Relaxed structures from a DFT study of interstitial Zn at the As core of the Frank partial of vacancy type in GaAs (F-43m)

They can include metastable forms and reference structures, such as a clean host or a free molecule. Learned potentials proposed many of the starting structures, and made any amorphous part.

The defect in the dipole's cell (As308Ga308Zn), relaxed in r2SCAN:
617
Lattice="21.3215 -21.2769 -1.8854 20.0624 21.2769 1.9412 0 0 16.0337" pbc="T T T"
As 23.97 -11.877 0.049
Ga 26.287 -11.036 0.03
As 26.291 -8.579 0.032
Ga 28.538 -7.612 0.008
As 33.068 -7.449 0.033
Ga 7.864 -6.631 0.04
As 28.512 -5.204 0.022
Ga 24.01 -4.544 0.04
As 7.905 -4.163 0.028
Ga 30.556 -3.88 0.034
As 35.279 -3.736 0.049
Ga 10.285 -3.644 -0.034
Ga 3.349 -2.965 0.028
As 24.105 -2.11 0.037
Ga 29.544 -1.698 0.034
Ga 26.367 -1.225 0.021
As 3.49 -0.48 0.037
As 37.708 -0.358 0.048
As 19.108 -18.347 0.09
Ga 21.497 -17.585 0.092
As 21.586 -15.121 0.071
Ga 23.943 -14.342 0.059
Ga 16.948 -14.105 0.076
As 17.003 -11.64 0.069
Ga 19.348 -10.953 0.064
Ga 12.432 -10.41 0.076
As 19.381 -8.502 0.061
As 12.447 -7.956 0.086
Ga 21.702 -7.757 0.051
Ga 14.815 -7.397 0.057
Ga 35.274 -6.261 0.051
As 21.711 -5.311 0.051
As 14.85 -4.965 0.058
Ga 17.195 -4.335 0.064
Ga 37.638 -2.854 0.054
As 17.254 -1.915 0.085
Ga 19.567 -1.176 0.065
Ga 12.731 -0.662 0.08
As 12.672 1.713 0.853
Ga 10.136 1.062 1.438
Ga 9.457 7.6 1.81
As 14.098 7.661 1.925
As 9.526 10.053 1.883
As 16.308 11.027 1.949
Ga 11.685 11.342 1.915
Ga 27.449 -14.267 2.049
As 27.469 -11.77 2.048
Ga 29.682 -10.609 2.024
As 29.758 -8.149 2.035
Ga 25.151 -7.765 2.04
Ga 31.893 -6.78 2.042
As 25.152 -5.315 2.041
Ga 27.411 -4.385 2.026
As 31.889 -4.271 2.04
As 4.484 -3.859 2.033
Ga 34.055 -2.935 2.047
As 27.729 -1.955 2.029
Ga 22.999 -1.249 2.046
As 34.066 -0.308 2.039
Ga 4.784 0.301 2.034
Ga 38.95 0.451 2.049
Ga 31.876 0.992 2.028
As 22.992 1.178 2.043
Ga 25.299 1.953 2.031
As 4.991 2.811 2.008
As 32.158 3.474 2.02
Ga 7.396 3.656 2.013
Ga 34.543 4.028 2.022
As 25.303 4.359 2.022
As 18.543 4.521 2.043
Ga 27.648 4.925 2.019
Ga 20.831 5.302 2.025
As 7.348 6.221 1.958
As 34.654 6.514 2.011
As 27.726 7.357 2.003
As 20.848 7.74 1.992
Ga 30.105 7.86 2.006
Ga 23.162 8.477 1.996
Ga 16.342 8.586 1.964
As 30.126 10.316 1.997
As 23.188 10.92 1.981
Ga 25.529 11.601 1.987
Ga 18.613 11.864 1.964
As 25.562 14.047 1.976
As 18.634 14.319 1.954
Ga 20.974 15.099 1.964
As 21.04 17.558 1.957
As 22.686 -18.41 2.1
Ga 17.94 -17.495 2.093
As 25.118 -15.148 2.07
As 18.065 -15.016 2.079
Ga 20.426 -14.282 2.077
As 20.481 -11.818 2.067
As 13.549 -11.341 2.069
Ga 22.817 -11.048 2.056
Ga 15.901 -10.721 2.072
As 22.842 -8.589 2.052
As 15.925 -8.271 2.072
As 8.957 -7.571 2.05
Ga 18.271 -7.627 2.066
Ga 11.308 -6.976 2.062
As 18.297 -5.19 2.069
As 11.327 -4.494 2.069
Ga 20.611 -4.457 2.058
Ga 13.735 -4.132 2.068
Ga 6.864 -3.192 2.057
As 20.693 -2.02 2.06
As 13.716 -1.736 2.084
Ga 16.088 -1.087 2.076
As 7.088 -0.699 2.073
As 16.258 1.309 2.088
Ga 18.529 2.091 2.056
Ga 13.993 5.268 2.14
As 11.57 4.775 2.526
As 12.76 1.506 3.395
As 10.853 6.9 3.665
Ga 12.903 8.288 3.907
As 12.892 10.718 3.924
As 15.148 14.25 3.943
As 17.5 17.596 3.948
As 19.966 20.873 3.947
As 26.28 -8.574 4.05
As 12.451 -7.944 4.043
Ga 28.511 -7.577 4.031
As 33.074 -7.467 4.043
As 28.497 -5.18 4.039
Ga 24.014 -4.546 4.047
Ga 30.554 -3.877 4.042
As 35.279 -3.738 4.049
Ga 3.345 -2.965 4.029
Ga 29.543 -1.696 4.017
Ga 26.37 -1.229 4.043
As 3.475 -0.479 4.011
Ga 1.148 0.394 4.002
As 30.535 0.5 4.037
Ga 35.359 0.513 4.035
As 26.4 1.151 4.044
Ga 21.862 2.018 4.047
Ga 15.059 2.124 4.028
As 8.555 2.613 4.046
As 35.619 3.044 4.031
Ga 3.761 3.648 3.987
As 28.738 4.116 4.042
As 21.917 4.451 4.037
Ga 31.126 4.476 4.036
Ga 24.224 5.191 4.042
Ga 17.442 5.348 4.047
As 31.213 6.934 4.016
Ga 33.577 7.476 4.018
As 24.274 7.62 4
As 17.442 7.78 3.987
Ga 26.613 8.273 3.986
Ga 19.738 8.583 3.998
As 26.643 10.705 3.985
As 19.747 11.03 3.975
Ga 29.017 11.246 3.997
Ga 15.133 11.773 3.952
Ga 22.073 11.789 3.982
As 22.112 14.242 3.972
Ga 24.463 14.952 3.982
Ga 17.466 15.127 3.956
Ga 19.869 18.396 3.956
As 19.109 -18.347 4.101
Ga 21.499 -17.587 4.105
As 21.581 -15.123 4.086
Ga 23.937 -14.345 4.077
Ga 16.946 -14.111 4.081
As 23.961 -11.879 4.065
As 17.003 -11.646 4.073
Ga 19.349 -10.955 4.071
Ga 26.271 -11.032 4.052
Ga 12.438 -10.398 4.058
As 19.382 -8.504 4.068
Ga 21.704 -7.759 4.058
Ga 14.815 -7.378 4.084
Ga 7.86 -6.65 4.061
Ga 35.275 -6.265 4.057
As 21.714 -5.313 4.059
As 14.842 -4.941 4.095
Ga 17.191 -4.329 4.074
As 7.899 -4.182 4.068
Ga 37.637 -2.853 4.062
As 24.106 -2.112 4.051
As 17.25 -1.909 4.064
Ga 19.564 -1.17 4.054
Ga 12.702 -0.788 4.133
As 37.708 -0.356 4.052
Ga 8.235 0.098 4.133
As 19.562 1.261 4.089
As 15.179 4.513 4.091
Ga 10.265 -3.647 4.169
Ga 11.029 3.122 4.251
As 10.346 -1.223 4.803
Ga 28.615 1.827 4.798
Ga 9.559 7.329 5.793
As 9.598 9.879 5.834
As 7.347 6.152 5.903
As 13.996 7.527 5.94
Ga 11.685 11.313 5.927
As 27.488 -11.802 6.038
Ga 29.715 -10.666 5.959
As 29.773 -8.187 6.004
Ga 31.89 -6.781 6.038
Ga 27.408 -4.373 6.046
As 31.888 -4.268 6.045
As 4.468 -3.853 6.039
As 27.748 -1.947 6.044
As 34.125 -0.338 6.047
Ga 4.662 0.331 6.03
Ga 31.934 0.871 6.038
As 22.945 1.166 6.048
Ga 25.224 1.912 6.037
As 4.952 2.816 6
As 32.156 3.41 6.028
Ga 7.372 3.602 6.026
Ga 34.529 4.018 6.033
As 25.345 4.34 6.027
Ga 27.674 5.06 6.024
Ga 20.813 5.291 6.042
As 34.651 6.506 6.024
As 27.712 7.456 6.011
As 20.86 7.732 5.998
Ga 30.109 7.88 6.013
Ga 16.253 8.515 5.981
Ga 23.171 8.478 6.003
As 30.134 10.332 6.004
As 23.189 10.918 5.989
As 16.283 10.978 5.962
Ga 25.533 11.58 5.996
Ga 18.592 11.841 5.975
As 25.561 14.031 5.989
As 18.625 14.303 5.963
Ga 20.967 15.091 5.972
As 21.036 17.553 5.963
As 22.693 -18.41 6.115
Ga 17.938 -17.493 6.101
As 25.139 -15.152 6.077
As 18.061 -15.014 6.089
Ga 20.42 -14.281 6.087
Ga 27.495 -14.311 6.052
As 20.478 -11.817 6.077
As 13.539 -11.321 6.075
Ga 22.811 -11.045 6.068
Ga 15.9 -10.735 6.078
As 22.84 -8.587 6.064
As 15.927 -8.291 6.075
Ga 25.146 -7.758 6.053
As 8.975 -7.584 6.061
Ga 18.27 -7.632 6.072
Ga 11.359 -7.097 6.073
As 25.151 -5.308 6.053
As 18.294 -5.196 6.074
As 11.409 -4.668 6.078
Ga 20.606 -4.463 6.063
Ga 13.744 -4.015 6.098
Ga 6.836 -3.171 6.063
Ga 34.07 -2.952 6.053
As 20.665 -2.028 6.065
As 13.855 -1.569 6.139
Ga 22.975 -1.26 6.053
Ga 16.204 -1.036 6.083
As 6.922 -0.639 6.085
Ga 38.953 0.45 6.061
As 16.059 1.367 6.133
Ga 18.392 2.109 6.078
As 18.512 4.534 6.071
Ga 13.903 5.08 6.077
As 12.118 3.432 6.385
As 10.38 -1.191 7.335
Ga 28.615 1.828 7.271
As 10.708 6.857 7.847
Ga 12.831 8.201 7.938
As 12.874 10.663 7.936
Ga 26.286 -11.038 8.045
As 26.29 -8.58 8.048
Ga 28.536 -7.611 8.022
As 33.068 -7.455 8.048
As 28.511 -5.203 8.037
As 7.916 -4.177 8.044
Ga 10.278 -3.622 7.98
Ga 3.354 -2.96 8.046
Ga 26.367 -1.224 8.037
Ga 8.329 0.199 7.96
Ga 1.158 0.394 8.035
As 30.534 0.5 8.037
As 26.401 1.156 8.032
As 19.572 1.256 8.05
As 8.588 2.818 8.049
As 35.619 3.041 8.038
Ga 3.772 3.647 8.008
As 28.738 4.122 8.011
As 21.926 4.448 8.04
Ga 31.127 4.477 8.017
Ga 24.23 5.19 8.015
As 31.213 6.935 8.016
Ga 33.574 7.49 8.022
As 24.272 7.619 8.012
As 17.45 7.778 7.982
Ga 26.612 8.27 8.032
Ga 19.744 8.582 7.992
As 26.64 10.702 8.011
As 19.75 11.029 7.98
Ga 29.013 11.24 8.009
Ga 15.111 11.755 7.957
Ga 22.075 11.79 7.989
As 15.141 14.241 7.951
As 22.111 14.244 7.979
Ga 24.461 14.954 7.985
Ga 17.462 15.124 7.963
As 17.501 17.596 7.956
Ga 19.874 18.399 7.965
As 19.983 20.877 7.96
As 19.108 -18.346 8.108
Ga 21.498 -17.584 8.113
As 21.585 -15.121 8.089
Ga 23.942 -14.343 8.079
Ga 16.948 -14.106 8.093
As 23.97 -11.878 8.067
As 17.003 -11.641 8.086
Ga 19.348 -10.953 8.081
Ga 12.432 -10.409 8.091
As 19.381 -8.503 8.077
As 12.449 -7.955 8.101
Ga 21.702 -7.757 8.068
Ga 14.816 -7.395 8.073
Ga 7.867 -6.647 8.057
Ga 35.272 -6.263 8.067
As 21.711 -5.312 8.068
As 14.85 -4.963 8.073
Ga 24.009 -4.543 8.057
Ga 17.194 -4.332 8.079
Ga 30.555 -3.88 8.05
As 35.278 -3.738 8.066
Ga 37.635 -2.854 8.071
As 24.105 -2.11 8.054
As 17.25 -1.912 8.1
Ga 29.544 -1.698 8.05
Ga 19.564 -1.175 8.081
Ga 12.697 -0.597 8.109
As 3.495 -0.475 8.059
As 37.703 -0.358 8.065
Ga 35.357 0.511 8.06
Ga 21.868 2.015 8.053
As 15.113 4.521 8.121
Ga 17.39 5.349 8.08
Ga 14.952 2.118 8.231
Ga 10.73 4.347 8.165
As 12.598 1.735 8.896
Ga 9.473 7.568 9.805
As 14.094 7.656 9.942
As 9.533 10.028 9.892
Ga 11.684 11.334 9.928
Ga 29.682 -10.612 10.025
As 29.758 -8.152 10.045
Ga 27.41 -4.385 10.042
As 4.506 -3.839 10.048
Ga 6.898 -3.173 10.046
As 27.729 -1.954 10.045
As 7.179 -0.657 10.032
Ga 4.814 0.308 10.038
Ga 31.875 0.992 10.045
Ga 25.301 1.953 10.047
As 4.975 2.812 10.03
As 32.158 3.474 10.037
Ga 7.382 3.601 10.043
Ga 34.543 4.027 10.039
As 25.304 4.359 10.039
Ga 27.649 4.924 10.035
Ga 20.829 5.303 10.041
As 7.361 6.183 9.959
As 34.653 6.513 10.028
As 27.727 7.357 10.02
As 20.848 7.741 10.009
Ga 30.106 7.857 10.022
Ga 23.162 8.479 10.012
Ga 16.34 8.583 9.979
As 30.128 10.313 10.013
As 23.189 10.921 9.998
As 16.308 11.025 9.966
Ga 25.529 11.601 10.004
Ga 18.614 11.864 9.98
As 25.563 14.048 9.993
As 18.637 14.32 9.971
Ga 20.977 15.102 9.982
As 21.043 17.561 9.974
As 22.688 -18.411 10.122
Ga 17.94 -17.495 10.111
As 25.122 -15.153 10.086
As 18.065 -15.016 10.097
Ga 20.426 -14.282 10.095
Ga 27.458 -14.283 10.05
As 20.481 -11.818 10.084
As 27.472 -11.781 10.055
As 13.549 -11.342 10.084
Ga 22.816 -11.048 10.073
Ga 15.901 -10.721 10.088
As 22.842 -8.589 10.069
As 15.925 -8.271 10.088
Ga 25.15 -7.766 10.056
As 8.962 -7.58 10.065
Ga 18.271 -7.627 10.081
Ga 11.311 -6.972 10.075
Ga 31.892 -6.781 10.055
As 25.152 -5.315 10.057
As 18.298 -5.19 10.083
As 11.327 -4.49 10.079
Ga 20.611 -4.457 10.074
As 31.888 -4.272 10.055
Ga 13.734 -4.121 10.079
Ga 34.054 -2.935 10.063
As 20.694 -2.02 10.073
As 13.713 -1.724 10.082
Ga 23 -1.249 10.062
Ga 16.088 -1.079 10.091
As 34.064 -0.308 10.057
Ga 38.945 0.452 10.065
As 22.994 1.177 10.057
As 16.261 1.313 10.1
Ga 18.527 2.094 10.073
As 18.542 4.523 10.059
Ga 13.992 5.263 10.146
As 11.57 4.743 10.565
As 12.747 1.496 11.413
As 10.852 6.887 11.682
Ga 12.899 8.283 11.923
As 12.891 10.715 11.94
Ga 28.513 -7.579 12.043
Ga 3.348 -2.966 12.043
Ga 29.543 -1.696 12.033
As 3.48 -0.481 12.006
Ga 1.151 0.393 12.005
Ga 15.043 2.116 12.028
As 35.619 3.044 12.048
Ga 3.766 3.643 12.023
As 31.213 6.933 12.033
Ga 33.577 7.476 12.035
As 24.274 7.62 12.017
As 17.442 7.78 12.003
Ga 26.614 8.272 12.003
Ga 19.738 8.585 12.014
As 26.644 10.705 12.001
As 19.75 11.033 11.991
Ga 29.019 11.24 12.013
Ga 15.131 11.771 11.968
Ga 22.077 11.795 11.999
As 15.147 14.248 11.959
As 22.121 14.251 11.988
Ga 24.475 14.965 11.999
Ga 17.465 15.127 11.972
As 17.5 17.595 11.963
Ga 19.868 18.396 11.972
As 19.959 20.873 11.961
As 19.11 -18.347 12.118
Ga 21.499 -17.588 12.125
As 21.584 -15.124 12.102
Ga 23.941 -14.346 12.093
Ga 16.946 -14.111 12.098
As 23.963 -11.88 12.08
As 17.003 -11.645 12.09
Ga 19.349 -10.954 12.088
Ga 26.274 -11.037 12.061
Ga 12.439 -10.399 12.073
As 26.282 -8.578 12.063
As 19.382 -8.504 12.084
As 12.451 -7.947 12.056
Ga 21.704 -7.759 12.075
As 33.073 -7.463 12.058
Ga 14.815 -7.378 12.097
Ga 7.861 -6.655 12.068
Ga 35.275 -6.263 12.073
As 21.714 -5.313 12.075
As 28.498 -5.181 12.053
As 14.842 -4.941 12.104
Ga 24.014 -4.546 12.064
Ga 17.192 -4.331 12.088
As 7.905 -4.191 12.065
Ga 30.554 -3.878 12.057
As 35.279 -3.737 12.065
Ga 37.637 -2.852 12.078
As 24.107 -2.113 12.068
As 17.256 -1.912 12.073
Ga 19.568 -1.171 12.067
Ga 26.37 -1.23 12.06
Ga 12.706 -0.798 12.136
As 37.707 -0.356 12.069
As 30.535 0.499 12.054
Ga 35.359 0.513 12.052
As 26.4 1.15 12.061
As 19.572 1.26 12.098
Ga 21.869 2.018 12.062
As 8.568 2.597 12.068
As 28.738 4.115 12.059
As 15.174 4.507 12.104
As 21.918 4.451 12.052
Ga 31.126 4.476 12.053
Ga 24.225 5.191 12.058
Ga 17.436 5.348 12.061
Ga 10.27 -3.658 12.185
Ga 8.252 0.088 12.162
Ga 11.038 3.093 12.294
As 10.364 -1.245 12.819
Ga 28.615 1.826 12.816
Ga 9.546 7.351 13.792
As 9.592 9.895 13.844
As 7.346 6.159 13.916
Ga 11.684 11.319 13.94
Ga 29.713 -10.658 13.974
As 29.772 -8.181 14.02
Ga 6.813 -3.198 14.044
As 6.879 -0.701 14.023
Ga 4.657 0.313 14.03
As 4.975 2.802 14.026
As 32.155 3.409 14.046
Ga 7.404 3.607 14.03
As 25.345 4.34 14.044
Ga 27.674 5.06 14.041
As 34.651 6.506 14.042
As 13.997 7.531 13.956
As 27.712 7.456 14.028
As 20.86 7.733 14.014
Ga 30.108 7.88 14.031
Ga 16.254 8.517 13.996
Ga 23.172 8.478 14.019
As 30.134 10.332 14.023
As 23.189 10.918 14.005
As 16.283 10.98 13.978
Ga 25.533 11.579 14.011
Ga 18.592 11.841 13.991
As 25.562 14.03 14.005
As 18.625 14.303 13.979
Ga 20.967 15.091 13.987
As 21.038 17.553 13.976
As 22.699 -18.412 14.131
Ga 17.938 -17.494 14.118
As 25.141 -15.155 14.093
As 18.062 -15.014 14.106
Ga 20.422 -14.28 14.103
Ga 27.493 -14.303 14.068
As 20.479 -11.816 14.093
As 27.487 -11.797 14.053
As 13.539 -11.321 14.092
Ga 22.813 -11.045 14.084
Ga 15.899 -10.734 14.094
As 22.841 -8.586 14.08
As 15.926 -8.29 14.091
Ga 25.148 -7.76 14.068
As 8.972 -7.58 14.078
Ga 18.269 -7.632 14.089
Ga 11.359 -7.106 14.088
Ga 31.89 -6.778 14.054
As 25.152 -5.31 14.07
As 18.293 -5.197 14.09
As 11.413 -4.683 14.093
Ga 20.606 -4.464 14.08
Ga 27.41 -4.376 14.062
As 31.888 -4.266 14.062
Ga 13.746 -4.027 14.111
As 4.452 -3.875 14.054
Ga 34.07 -2.951 14.07
As 20.665 -2.029 14.081
As 27.748 -1.949 14.061
As 13.875 -1.583 14.133
Ga 22.976 -1.261 14.07
Ga 16.221 -1.047 14.097
As 34.126 -0.338 14.065
Ga 38.957 0.449 14.075
Ga 31.935 0.87 14.055
As 22.947 1.166 14.065
As 16.081 1.359 14.118
Ga 25.226 1.912 14.055
Ga 18.41 2.11 14.086
Ga 34.528 4.018 14.05
As 18.512 4.536 14.085
Ga 13.898 5.083 14.086
Ga 20.813 5.292 14.057
As 12.096 3.472 14.44
Ga 28.615 1.828 15.289
As 10.394 -1.222 15.354
As 10.693 6.955 15.864
Zn 8.181 -0.212 15.981
Ga 1.159 0.391 16.047
As 26.401 1.155 16.05
Ga 3.782 3.641 16.025
As 28.737 4.122 16.028
Ga 31.126 4.478 16.034
Ga 24.23 5.19 16.031
As 31.213 6.935 16.034
Ga 33.573 7.491 16.039
As 24.272 7.619 16.029
As 17.451 7.782 15.998
Ga 12.846 8.227 15.954
Ga 26.612 8.27 16.049
Ga 19.745 8.582 16.008
As 12.876 10.68 15.952
As 26.639 10.701 16.028
As 19.748 11.027 15.997
Ga 29.011 11.243 16.026
Ga 15.114 11.763 15.973
Ga 22.071 11.784 16.006
As 15.142 14.246 15.968
As 22.103 14.235 15.995
Ga 24.451 14.941 16.002
Ga 17.463 15.127 15.979
As 17.502 17.597 15.971
Ga 19.876 18.399 15.98
As 19.989 20.876 15.97
As 30.534 0.499 16.054
Ga 35.36 0.511 16.077
As 19.574 1.255 16.065
Ga 21.871 2.015 16.071
As 8.675 2.948 16.087
As 35.619 3.041 16.054
As 21.926 4.448 16.056
As 15.114 4.549 16.136
Ga 17.4 5.355 16.097
Ga 15.047 2.153 16.208
Ga 10.688 4.503 16.15
